Calculations on a top Mn atom (originally bonded to 5 Cl) carrying 2 PMe3 on MnCl2(10-14) (1.58 nm² cell) with r2SCAN+rVV10 (remark: a state may be metastable) yield a Bader charge of the Mn atom of 1.25 e, a total Bader charge of the ligands of 0.35 e, an outward displacement of the Mn atom of 1.42 Å, a length of the Mn atom's shortest bond to the surface of 2.46 Å and a number of the Mn atom's remaining bonds to the surface of 2.